First-principles data

At the DFT (PBEsol) level, the anatase titanium(IV) oxide (110) surface (slab thickness = 6.7 Å) shows an electron affinity of 4.31 eV. Experimentally, TiO2 (anatase, I41/amd) has an electron affinity of 4.1 eV (conduction band minimum relative to vacuum).
According to DFT (PBEsol), the La2YIn3Te6 (010) surface (C2/m) (slab thickness = 6.7 Å) has an electron affinity of 3.49 eV.
At the r2SCAN meta-GGA level, the Sr2ZnNAs (010) surface (P2_1/m) (slab thickness = 6.0 Å) shows an electron affinity of 2.65 eV.
According to r2SCAN meta-GGA, the (100) surface of MnAg3S4 (I-42m) (5.6 Å film) has an electron affinity of 5.37 eV.
According to HISS, the NaTl2CrCl6 (11-20) surface (P-3m1) (slab thickness = 10.3 Å) has an electron affinity of 3.76 eV.
At the r2SCAN+rVV10 level, a nanosheet of PtSnMoS6 (P312) (1 ML) shows an electron affinity of 5.56 eV.
At the r2SCAN meta-GGA level, the AlBN2 (100) surface (P-4m2) (slab thickness = 7.0 Å) shows an electron affinity of 3.06 eV.
At the r2SCAN meta-GGA level, the ordered LaP0.2As0.8 (010) surface (Immm) (slab thickness = 6.1 Å) shows an electron affinity of 3.37 eV.